1. SiO2-MgO-Al2O3-TiO2 glass (25.7 mol% MgO, 11.7 mol% Al2O3 and 5.6 mol% TiO2, balance SiO2): DFT-r2SCAN (remark: a learned potential made the glass) static dielectric constant 6.60
2. As42Te40Ge18 glass: DFT-r2SCAN (remark: a learned potential made the glass) static dielectric constant 19.1
3. Si0.76Ba0.14Al0.1O1.41N0.27 glass: DFT-r2SCAN (remark: a learned potential made the glass) static dielectric constant 6.66
4. SiO2-Al2O3-B2O3-MgO glass (22.4 mol% MgO, 18.4 mol% Al2O3 and 13.2 mol% B2O3, balance SiO2): DFT-r2SCAN (remark: a learned potential made the glass) static dielectric constant 5.75
5. amorphous Si58Ca28Al14 oxynitride with 7% N: DFT-r2SCAN (remark: a learned potential made the glass) static dielectric constant 7.36
6. La2O3-Al2O3-SiO2 glass (27.6 mol% Al2O3 and 9.5 mol% SiO2, balance La2O3): DFT-r2SCAN (remark: a learned potential made the glass) static dielectric constant 19.6
7. Te53Sb47 glass: DFT-r2SCAN (remark: a learned potential made the glass) static dielectric constant 39.7
8. SnO2-ZnO-Ga2O3 glass (39.8 mol% ZnO and 17 mol% Ga2O3, balance SnO2): DFT-r2SCAN (remark: a learned potential made the glass) static dielectric constant 15.0